Simulation summary

Calculations on LaLuTa2O8 [C2] (+2% biaxial strain in the (001) plane) with GGA-PBE yield a mean atomic volume of 13.3 Å³ per atom.